Computed values

[PBE0] PdPt₃Si₃SnTi₄ (R3m): calculated E_gap = 2.04 eV